Simulation summary

formula; symmetry; functional; net magnetic moment μ [μ_B/atom]
KCr4Ni3O12; Im-3, cubic; r2SCAN; 0.7